compound & case & functional & remark & s contribution to the local spin moment in the PAW sphere [electrons] & p-electron spin moment of the atom within its PAW sphere [electrons] & local d spin magnetization in the PAW sphere [electrons] \\
\hline
a-InGaZnO4 cooled at a rate of 3 × 10¹² K/s & In atom (neighbours O at 2.07, 2.10, 2.11, 2.16 and 2.17 Å; nearest metal Zn at 3.01 Å; 4.92 Å from the defect) at an O vacancy (charge +1; the missing O was bonded to 2 In and 1 Ga; nearest metals Ga at 1.7 Å, In at 1.9 Å, In at 2.4 Å, Zn at 3.2 Å and Zn at 3.3 Å) & r²SCAN & a learned potential made the glass; this form is never the stable one in HSE06 & 0.001 & 0.003 & 0.002 \\